Computed values

* MgO (Fm-3m), F on O's site next to Ti on Mg's site, charge 0, spin 3/2, about Cs symmetry, nucleus: Mg with 5 O at 2.03 to 2.13 Å, 2.93 Å from the atom with the most spin, mean of 2 alike: r2SCAN on HSE06 geometries CQ(²⁵Mg) 4.92 MHz, spin density integrated over the atom's Voronoi cell 0.089 electrons